Simulation summary

Formula  Symmetry  Functional  Calculated band gap [eV]
LiAl5Sb4Te2  C2, monoclinic  HSE06 hybrid DFT  1.8
LaAc3O4Te2  C2/m, monoclinic  HSE06 hybrid DFT  2.9